DFT results

DFT-r2SCAN gives AlAg3Sc4 (space group R-3m) a mean Bader atomic volume of scandium of 12.2 Å³, a mean Bader atomic volume of silver of 27.9 Å³ and a mean Bader atomic volume of aluminum of 26.4 Å³.
DFT-r2SCAN predicts that Ga2PtY (space group Cmcm) has a mean Bader atomic volume of yttrium of 15.0 Å³, a mean Bader atomic volume of platinum of 24.7 Å³ and a mean Bader atomic volume of gallium of 16.8 Å³.
r2SCAN+rVV10 predicts that SnAuGeTe3 (space group P2_1/m) has a mean Bader atomic volume of gold of 23.1 Å³, a mean Bader atomic volume of tin of 24.1 Å³, a mean Bader atomic volume of germanium of 19.4 Å³ and a mean Bader atomic volume of tellurium of 33.1 Å³.
DFT-r2SCAN predicts that NbOs3K2O12 (space group C2) has a mean Bader atomic volume of potassium of 23.2 Å³, a mean Bader atomic volume of osmium of 10.2 Å³, a mean Bader atomic volume of niobium of 9.2 Å³ and a mean Bader atomic volume of oxygen of 14.6 Å³.
r2SCAN+U+rVV10 gives NH4FeS2O8 (space group R3) a mean Bader atomic volume of nitrogen of 14.2 Å³, a mean Bader atomic volume of hydrogen of 2.5 Å³, a mean Bader atomic volume of iron of 7.5 Å³, a mean Bader atomic volume of sulfur of 3.5 Å³ and a mean Bader atomic volume of oxygen of 14.8 Å³.
r2SCAN+rVV10 predicts that Pb2HgO6S (space group P-1) has a mean Bader atomic volume of lead of 23.4 Å³, a mean Bader atomic volume of mercury of 21.9 Å³, a mean Bader atomic volume of sulfur of 3.5 Å³ and a mean Bader atomic volume of oxygen of 14.6 Å³.
DFT-r2SCAN gives Ba3Pt2InO9 (space group P63/mmc) a mean Bader atomic volume of barium of 22.8 Å³, a mean Bader atomic volume of platinum of 11.8 Å³, a mean Bader atomic volume of indium of 10.4 Å³ and a mean Bader atomic volume of oxygen of 12.7 Å³.
DFT-r2SCAN predicts that Au9Ag2Ca (space group R-3m) has a mean Bader atomic volume of calcium of 14.6 Å³, a mean Bader atomic volume of silver of 19.4 Å³ and a mean Bader atomic volume of gold of 20.5 Å³.
DFT-r2SCAN gives LiAcO(TeO3) (space group P21/m) a mean Bader atomic volume of lithium of 3.2 Å³, a mean Bader atomic volume of actinium of 21.8 Å³, a mean Bader atomic volume of tellurium of 18.2 Å³ and a mean Bader atomic volume of oxygen of 16.2 Å³.
DFT-r2SCAN gives Au3Hf (space group I4/mmm) a mean Bader atomic volume of hafnium of 12.9 Å³ and a mean Bader atomic volume of gold of 19.8 Å³.
r2SCAN+U gives CuTi2O10P2 (space group P2_1/c) a mean Bader atomic volume of copper of 9.2 Å³, a mean Bader atomic volume of titanium of 7.1 Å³, a mean Bader atomic volume of phosphorus of 2.7 Å³ and a mean Bader atomic volume of oxygen of 14.1 Å³.
DFT-r2SCAN predicts that W4Ti (space group C2/m) has a mean Bader atomic volume of titanium of 9.8 Å³ and a mean Bader atomic volume of tungsten of 17.4 Å³.